Crystal, Space group, Method, Result
GaLi2Mn3O8, "C2/m, no. 12", r2SCAN+U, mean Bader charge on lithium atoms 0.90 e; mean Bader charge on manganese atoms 1.94 e; mean Bader charge on gallium atoms 1.98 e; mean Bader charge on oxygen atoms -1.20 e
Ag4HgCl8, P-1, r2SCAN+rVV10, mean Bader charge on silver atoms 0.74 e; mean Bader charge on mercury atoms 0.90 e; mean Bader charge on chlorine atoms -0.48 e
Cl2FV, "C2/m, no. 12", r2SCAN+U+rVV10, mean Bader charge on vanadium atoms 1.91 e; mean Bader charge on chlorine atoms -0.59 e; mean Bader charge on fluorine atoms -0.74 e
IrO8P2Rb, "R-3, no. 148", r2SCAN meta-GGA, mean Bader charge on rubidium atoms 0.92 e; mean Bader charge on iridium atoms 2.21 e; mean Bader charge on phosphorus atoms 3.86 e; mean Bader charge on oxygen atoms -1.36 e
GeTeY2, "R-3m, no. 166", r2SCAN+rVV10, mean Bader charge on yttrium atoms 1.74 e; mean Bader charge on germanium atoms -2.08 e; mean Bader charge on tellurium atoms -1.39 e
Ba2CoCuN, P4/mmm, r2SCAN meta-GGA, mean Bader charge on barium atoms 1.15 e; mean Bader charge on cobalt atoms 0.12 e; mean Bader charge on copper atoms -0.92 e; mean Bader charge on nitrogen atoms -1.50 e
PdAg4Au, C2/m, r2SCAN meta-GGA, mean Bader charge on palladium atoms -0.17 e; mean Bader charge on silver atoms 0.12 e; mean Bader charge on gold atoms -0.32 e
B4Mo3Ti3, "Amm2, no. 38", r2SCAN meta-GGA, mean Bader charge on titanium atoms 1.25 e; mean Bader charge on molybdenum atoms 0.30 e; mean Bader charge on boron atoms -1.16 e
KMnO4Rb2, "Imm2, no. 44", r2SCAN+U, mean Bader charge on rubidium atoms 0.85 e; mean Bader charge on potassium atoms 0.86 e; mean Bader charge on manganese atoms 1.94 e; mean Bader charge on oxygen atoms -1.13 e
Ge13Ho3Os4, "Pm-3n, no. 223", r2SCAN meta-GGA, mean Bader charge on holmium atoms 1.69 e; mean Bader charge on osmium atoms -1.01 e; mean Bader charge on germanium atoms -0.08 e
GeNi2, "P4/nmm, no. 129", r2SCAN meta-GGA, mean Bader charge on nickel atoms -0.03 e; mean Bader charge on germanium atoms 0.06 e
C2HN3PbS, "Pbca, no. 61", r2SCAN+rVV10, mean Bader charge on lead atoms 1.27 e; mean Bader charge on carbon atoms 0.96 e; mean Bader charge on nitrogen atoms -0.99 e; mean Bader charge on hydrogen atoms 0.12 e; mean Bader charge on sulfur atoms -0.36 e
Pt2Zn, "Pnma, no. 62", r2SCAN meta-GGA, mean Bader charge on platinum atoms -0.37 e; mean Bader charge on zinc atoms 0.74 e
PdRuTi2, "P4/mmm, no. 123", r2SCAN meta-GGA, mean Bader charge on titanium atoms 1.43 e; mean Bader charge on ruthenium atoms -1.49 e; mean Bader charge on palladium atoms -1.37 e
Ba2In6Mg, "P-3m1, no. 164", r2SCAN meta-GGA, mean Bader charge on barium atoms 1.17 e; mean Bader charge on magnesium atoms 1.32 e; mean Bader charge on indium atoms -0.61 e
CuSr, "P63/mmc, no. 194", r2SCAN+rVV10, mean Bader charge on strontium atoms 0.90 e; mean Bader charge on copper atoms -0.90 e